Calculated properties

When a neutral La-site vacancy (site 2 of 2) in tetragonal Pd12TiLa3 (space group P4/mmm) (32-atom supercell, referenced to the pure elements) is calculated with vdW-DF2 (remark: doubtful: it includes the strain energy of another functional's geometry), the formation enthalpy is 2.7 eV.

We ran HSE on tetragonal TiGeO4 (space group I4_1md) and found that its theoretical largest spacing between adjacent energy levels near the Fermi level is 3.200 eV and its theoretical gap between the highest occupied and lowest unoccupied levels is 3.200 eV.

We ran r²SCAN on As-site S (site 1 of 5) in rhombohedral Al5In2P2As5 (space group R3m) (1-in-20 replacement) and found that its substitution energy is 0.4 eV.

We ran GGA-PBEsol on N-site Si (site 1 of 3) in monoclinic AlGa3N3P (space group Pm) (1-in-12 replacement) and found that its substitution energy is 3.8 eV.

We ran MS0 on a neutral S-site vacancy (site 3 of 3) in monoclinic Pt3HfS3Se5 (space group Cm) (24-atom supercell, referenced to the pure elements) (remark: doubtful: it includes the strain energy of another functional's geometry) and found that its formation enthalpy is 1.8 eV.

We ran SCAN on Mo-site W (site 2 of 6) in trigonal Mo6Nb2C3N5 (space group P3m1) (5.56% W doping) and found that its density of states N(E) averaged over approximately EF ± 0.4 eV is 0.318 states/eV per atom.

We ran GGA-PBEsol on the (10-10) face of trigonal Ni2IrSb6 (space group P-31m) (film thickness 11.5 Å) and found that its surface formation energy is 1.0 J m⁻².

When tetragonal Mo4VTi7Zr4 (space group I4mm) (short dopant–dopant distance) is calculated with HISS (remark: doubtful: it includes the strain energy of another functional's geometry), the pair interaction energy (negative = attractive) is 0.410 eV.